compound & symmetry & experiment & functional & result \\
\hline
monoclinic manganese boride Mn$_5$B$_{16}$ & P2/m & - & DFT-r2SCAN & crystal density 4.81 g/cm3; formation energy ΔE$_{cp}$ relative to the most competing phases 32 meV/atom; cohesive energy (E$_{coh}$) 5.72 eV/atom; density of states at the Fermi energy 0.13 per eV per atom \\
CaAgAl & Pnma & - & DFT-r2SCAN & crystal density 4.38 g/cm3; formation energy ΔE$_{cp}$ relative to the most competing phases 2 meV/atom; cohesive energy (E$_{coh}$) 3.19 eV/atom; density of states at the Fermi energy 0.32 per eV per atom \\
monoclinic Sr$_8$Fe$_2$O$_7$N$_2$ & C2/m & - & r2SCAN+rVV10 & crystal density 5.23 g/cm3; formation energy ΔE$_{cp}$ relative to the most competing phases 59 meV/atom; cohesive energy (E$_{coh}$) 5.22 eV/atom \\
orthorhombic thallium copper nickel chloride Tl$_2$CuNiCl$_6$ & Cmcm & - & r2SCAN+U & crystal density 5.34 g/cm3 \\
NbVMoO8 & P1 & - & r2SCAN+U & crystal density 4.11 g/cm3; formation energy ΔE$_{cp}$ relative to the most competing phases 46 meV/atom \\
orthorhombic RbHgOBr & Pmma & - & DFT-PBE & crystal density 4.65 g/cm3; formation energy ΔE$_{cp}$ relative to the most competing phases 11 meV/atom; cohesive energy (E$_{coh}$) 2.39 eV/atom \\
rhombohedral magnesium iron oxide MgFe$_3$O$_6$ & R3 & - & r2SCAN+U & crystal density 4.74 g/cm3; formation energy ΔE$_{cp}$ relative to the most competing phases 68 meV/atom; density of states at the Fermi energy 0.36 per eV per atom \\
monoclinic europium scandium niobium oxide Eu$_2$ScNbO$_6$ & C2/m & - & DFT-r2SCAN & crystal density 6.90 g/cm3; formation energy ΔE$_{cp}$ relative to the most competing phases 7 meV/atom; cohesive energy (E$_{coh}$) 6.59 eV/atom \\
NaMnAs & P4/nmm & density 4.09 g/cm³ (Cu2Sb type, measured density) & r2SCAN+rVV10 & crystal density 4.20 g/cm3; cohesive energy (E$_{coh}$) 3.22 eV/atom \\
cubic intermetallic MgTi$_2$Tc & Fm$\bar{3}$m & - & DFT-r2SCAN & crystal density 5.58 g/cm3; cohesive energy (E$_{coh}$) 4.48 eV/atom; density of states at the Fermi energy 0.82 per eV per atom \\
trigonal rubidium lithium aluminum fluoride Rb$_2$LiAlF$_6$ & P$\bar{3}$m1 & - & DFT-r2SCAN & crystal density 3.62 g/cm3; formation energy ΔE$_{cp}$ relative to the most competing phases 24 meV/atom; cohesive energy (E$_{coh}$) 4.63 eV/atom \\
monoclinic BaSrCaWO$_6$ & Cm & - & DFT-r2SCAN & crystal density 6.29 g/cm3; formation energy ΔE$_{cp}$ relative to the most competing phases 13 meV/atom; cohesive energy (E$_{coh}$) 6.14 eV/atom \\
tetragonal aluminium thiophosphate & P$\bar{4}$2c & - & r2SCAN+rVV10 & crystal density 2.14 g/cm3; formation energy ΔE$_{cp}$ relative to the most competing phases -16 meV/atom; cohesive energy (E$_{coh}$) 3.95 eV/atom \\
orthorhombic intermetallic HfVW & Imma & - & DFT-PBE & crystal density 13.21 g/cm3; formation energy ΔE$_{cp}$ relative to the most competing phases -4 meV/atom; cohesive energy (E$_{coh}$) 6.84 eV/atom; density of states at the Fermi energy 1.38 per eV per atom \\
hexagonal intermetallic Ce$_2$Os$_3$Ir & P6$_3$/mmc & - & DFT-PBE & crystal density 15.59 g/cm3; formation energy ΔE$_{cp}$ relative to the most competing phases 22 meV/atom; cohesive energy (E$_{coh}$) 7.24 eV/atom; density of states at the Fermi energy 1.28 per eV per atom \\
cubic beryllium aluminum sulfide BeAl$_2$S$_4$ & Fd$\bar{3}$m & - & DFT-PBE & crystal density 2.72 g/cm3; formation energy ΔE$_{cp}$ relative to the most competing phases 16 meV/atom; cohesive energy (E$_{coh}$) 4.31 eV/atom \\